| crystal | space group | method | result |
|---|---|---|---|
| La2RhIr3Ga4 | P-4m2 | r2SCAN | plasma energy 3.60 eV; Fermi velocity v_F (rms) 4.81 ×10⁵ m/s; interconnect figure of merit ρλ 19.0 ×10⁻¹⁶ Ω m²; minimum plasma frequency 2.78 eV; Drude plasma energy (maximum over directions) 3.95 eV; electrical resistivity times electron mean free path (ρ·λ) for transport along the best axis 15.8 ×10⁻¹⁶ Ω m² |
| K2SrCd2Se4 | C2/m | r²SCAN+rVV10 | minimum Cd–Se interatomic distance 2.57 Å; minimum Sr–Se interatomic distance 3.06 Å; minimum K–Se interatomic distance 3.43 Å |
| Ca3Mg5Si8O24 | P1 | r2SCAN | volume 10.9 Å³ per atom |
| SrMg3Cu | Pm-3m | r2SCAN | volume 25.8 Å³ per atom |